Simulation summary

r2SCAN gives Sr$_3$Ni$_3$Ga$_4$ [R3m] a Ni quadrupolar coupling constant C$_Q$ (absolute value) of 6.06 MHz and a max. NQR freq. (Ni) of 3.37 MHz. r2SCAN gives zircon-type HoVO$_4$ an O quadrupolar coupling constant C$_Q$ (absolute value) of 1.20 MHz and a max. NQR freq. (O) of 0.330 MHz. r²SCAN+U predicts that Li2CaPuCl8 [P-1] has a Ca quadrupolar coupling constant C$_Q$ (absolute value) of 2.66 MHz and a max. NQR freq. (Ca) of 0.524 MHz. r2SCAN gives Hg(AsF$_6$)Cl [C2] a Cl quadrupolar coupling constant C$_Q$ (absolute value) of 49.6 MHz and a max. NQR freq. (Cl) of 26.2 MHz.